According to PET-OMAD-S (machine-learned potential), Mg2SSe (Pmmn) has an enthalpy of formation of -1.4 eV atom⁻¹.

At the DFT-PBEsol level, monoclinic Cu2Nb8O21 (#12) shows an enthalpy of formation of -2.5 eV atom⁻¹.